DFT results

r²SCAN+rVV10 predicts that Na2TeI6 [#14] has a bulk modulus of 15 GPa.
r²SCAN+rVV10 gives ordered GaTe0.5Se0.5 [#160] a bulk modulus of 29 GPa.